Calculated properties

cubic Li₃PTe₄ (P4̄3m, no. 215) by DFT-PBEsol -> minimum optical phonon frequency ω_min at the Γ point (imaginary modes negative) 31.98 cm^-1, refractive index difference n_e − n_o 0.000
triclinic Ga₃Sb₃Te₄Se₂ (P1̄, no. 2) by PET-OMAD-S (machine-learned potential) -> volume per atom 27 Å^3/atom
tetragonal GaCd₂LiO₄ (I4̄2m, no. 121), using the LiZn₂GaO₄ cell parameters by DFT-r2SCAN (remark: without LO-TO splitting) -> highest-frequency Γ mode without LO–TO splitting 722 cm^-1
CsErTe2 (R-3m) by MACE-MPA-0 (machine-learned potential) (remark: not the ground state) -> ΔH_f -1.4 eV atom⁻¹